Calculated properties

Formula; Symmetry; Case; Theory; Remark; Result; observed
In2PSb; R3m; -; PET-OMat-S (machine-learned potential); -; bulk modulus K 44 GPa; -
fcc Cu; -; -; LDA (VWN); -; "average DOS within approximately ±0.2 eV of the Fermi level 0.298 states/eV per atom; mean Fermi velocity ⟨vF⟩ 10.96 10⁵ m/s"; -
SnSi11; Cm; -; PBE; doubtful: it includes the strain energy of another functional's geometry; formation energy from the elements 0.06 eV/atom; -
S; P3221; I substituting for S, 1 in 27; RPBE+D3; -; "net spin magnetic moment per cell 1 μB; largest on-site spin moment 0.163 μB"; -
Cd5SeTe4; R3m; (010) surface, 6.8 Å film; r2SCAN; -; valence band maximum below the vacuum level 5.52 eV; -
β-Ge3N4; -; (0001)-oriented surface, 7.7 Å thick film; LDA; -; E_vac − E_CBM 5.37 eV; -
Au2AgSn; P-6m2; Pb substituting for Sn, 1 in 8; LDA; -; "lattice parameter a 4.167 angstrom; unit-cell edge length c 5.500 angstrom; average bond length at the dopant site (6 nearest neighbors) 2.877 angstrom; ΔV/V (per-atom volumes) 0.537 %"; -
4H-Ag; P63/mmc; (0001) surface, 12.1 Å film; SCC-DFTB (tight binding); -; surface energy σ 1.07 J/m^2; Ag (Fm-3m): mean surface energy 1.14 J/m² (crystal-vapor)